Calculated properties

- LaMgNi2Si2 in P-3m1, no. 164: r²SCAN density 5.50 g/cm³, energy above competing phases 28 meV/atom, cohesive energy 4.68 eV/atom, states at Fermi level 0.62 per eV per atom
- Sc6SiS4 in Cmcm, no. 63: r²SCAN density 3.45 g/cm³, energy above competing phases 18 meV/atom, cohesive energy 5.42 eV/atom, states at Fermi level 0.55 per eV per atom
- Sc3Mg3In2 in P4/mmm, no. 123: r2SCAN+rVV10 density 4.05 g/cm³, energy above competing phases 37 meV/atom, cohesive energy 3.22 eV/atom, states at Fermi level 0.51 per eV per atom
- LiSn3 in Pm-3m, no. 221: r2SCAN+rVV10 density 6.23 g/cm³, energy above competing phases 86 meV/atom, cohesive energy 3.09 eV/atom, states at Fermi level 0.48 per eV per atom
- YScAl in P6_3/mmc, no. 194: r²SCAN density 3.70 g/cm³, energy above competing phases 21 meV/atom, cohesive energy 4.25 eV/atom, states at Fermi level 0.98 per eV per atom
- TiPd2Al3 in P4/mmm, no. 123: r²SCAN density 6.36 g/cm³, energy above competing phases 29 meV/atom, cohesive energy 4.69 eV/atom, states at Fermi level 0.38 per eV per atom
- YHf2N3 in P-3m1, no. 164: r²SCAN density 10.87 g/cm³, energy above competing phases 16 meV/atom, cohesive energy 7.14 eV/atom, states at Fermi level 0.25 per eV per atom
- Zr3Pt3Sb4 in I-43d, no. 220: r²SCAN density 10.59 g/cm³, energy above competing phases 65 meV/atom, cohesive energy 5.32 eV/atom